DFT results

formula  case  theory  remark  lower limit of the base-10 logarithm of the rate of uptake on TiN(100) relative to that on Si<sub>3</sub>N<sub>4</sub> at 150 °C  lower limit of the base-10 logarithm of the rate of uptake on TiN(100) relative to that on Si<sub>3</sub>N<sub>4</sub> at 250 °C  lower limit of the base-10 logarithm of the rate of uptake on TiN(100) relative to that on Si<sub>3</sub>N<sub>4</sub> at 350 °C  upper bound on log10(r_TiN(100)/r_Si<sub>3</sub>N<sub>4</sub>) at 150 °C  upper bound on log10(r_TiN(100)/r_Si<sub>3</sub>N<sub>4</sub>) at 250 °C  upper bound on log10(r_TiN(100)/r_Si<sub>3</sub>N<sub>4</sub>) at 350 °C
bare (100)-oriented TiN relative to amorphous Si<sub>3</sub>N<sub>4</sub> with surface group densities of 4.3 nm⁻² for NH<sub>2</sub> and 4.3 nm⁻² for NH  initial uptake of (benzene)(1,3-cyclohexadiene)ruthenium after the inhibitor acetylacetone (enol) (100 Pa; a full layer wherever it stays), precursor gas at 10 Pa  transition-state theory on r2SCAN+rVV10 (no better than guessing on published processes)  this method missed its lab check on sticking probabilities; first steps on ideal surfaces, not a film's selectivity; one patch of a glass that a learned potential made; the limits are for a further step that takes 1 s or no time; the slab has a lower form; this approach missed its lab check on selectivity; uptake on Si3N4 may be too low; uptake on TiN(100) may be too low  -46.8  -37.9  -31.8  -42.1  -31.4  -24.2